Calculated properties

When the oxygen-oxygen pair (O_i–O_i) in C-type Y2O3 (charge state -2, C1 symmetry) is calculated with PBEsol at r2SCAN's lattice, the d_min(O–O) at the defect is 1.476 Å and the d_avg(O–Y) for the defect O nearest to Y (4 Y neighbors) is 2.199 Å.
When a surface O atom (bonded to O and 3 La; 1.4 Å below the adsorbate-free surface's top heavy atom) beside reacted F2 (split into 2 × F (on La)) on bare h-La2O3(0001) (areal coverage of 0.83 per square nanometer) is calculated with r2SCAN+rVV10 (remark: other products may be lower), the oxygen–oxygen bond length is 1.48 Å, the smallest bond length d(O–La) is 2.42 Å and the maximum O–La bond length is 2.53 Å.